First-principles data

compound & case & method & remark & thermodynamic threshold energy at 0 K [eV] \\
\hline
gas-phase ion-pair formation e⁻ + Ni(NMe2) → Ni⁻ + NMe2⁺ (rearranged) + e⁻ & - & CCSD(T)//ωB97X-D3(BJ) & not checked against measurements; spin-contaminated & 6.99 \\
gas-phase dissociative electron attachment e⁻ + GeCl2(OiPr) → GeCl(OiPr) + Cl⁻ & - & CCSD(T)//ωB97X-D3(BJ) & not checked against measurements & -1.73 \\
dipolar dissociation (DD) channel e⁻ + HfF$_4$(CO) → F⁻ + [HfF$_3$(CO)]⁺ + e⁻ (gas phase) & - & CCSD(T)//ωB97X-D3(BJ) & not checked against measurements & 10.48 \\
gas-phase dissociative ionization e⁻ + VPhCl3 → VPhCl2⁺ (rearranged) + Cl + 2 e⁻ & - & r2SCAN-D4//ωB97X-D3(BJ) & not checked against measurements & 11.29 \\
ScCl$_2$⁻ formation through loss of neutral NiPr$_2$ in DEA to gaseous ScCl$_2$(NiPr$_2$) & - & B2GP-PLYP-D3(BJ)//ωB97X-D3(BJ) & not checked against measurements & 2.65 \\
gas-phase dissociative electron attachment e⁻ + Mg(NHMe)(NEtMe) → Mg(NEtMe)⁻ + NHMe & - & r2SCAN-D4//ωB97X-D3(BJ) & not checked against measurements & 1.90 \\
gas-phase ion-pair formation e⁻ + YEt2(OH) → YEt(OH)⁺ (rearranged) + C2H5⁻ + e⁻ & - & r2SCAN-D4//ωB97X-D3(BJ) & not checked against measurements & 8.19 \\
gas-phase dissociative electron attachment e⁻ + Ti(C5Me5)H3 → Ti(C5Me5)H2⁻ + H & - & B2GP-PLYP-D3(BJ)//ωB97X-D3(BJ) & not checked against measurements & 1.90 \\
gas-phase ion-pair formation e⁻ + VEt3(OH) → VEt2(OH)⁺ (rearranged) + C2H5⁻ + e⁻ & - & PBE0-D3(BJ)//ωB97X-D3(BJ) & not checked against measurements & 8.77 \\
the gas-phase dissociative ionization e⁻ + Nb(OMe)3 → Nb(OMe)2 + OCH3⁺ (rearranged) + 2 e⁻ & - & CCSD(T)//ωB97X-D3(BJ) & not checked against measurements & 11.42 \\
gas-phase dissociative electron attachment e⁻ + MnCp(CO)(CNMe) → Mn(CO)(CNMe)⁻ + Cp & CNMe: methyl isocyanide & B2GP-PLYP-D3(BJ)//ωB97X-D3(BJ) & not checked against measurements; a ground state's spin is unsure; spin-contaminated & 3.29 \\
gas-phase dissociative ionization e⁻ + Co(iPr-amd)2 → Co(iPr-amd) + iPr-amd⁺ (rearranged) + 2 e⁻ & iPr-amd: N,N'-diisopropylacetamidinato & r2SCAN-D4//ωB97X-D3(BJ) & not checked against measurements & 9.80 \\